Calculated properties

mBEEF run on Ag4Si2SeSTe4 [Cm] (remark: doubtful: it includes the strain energy of another functional's geometry) finished: excess enthalpy over a mechanical mixture of Cmc21 Ag2SiSeTe2 and Cmc21 Ag2SiSTe2 = 0.279 meV atom⁻¹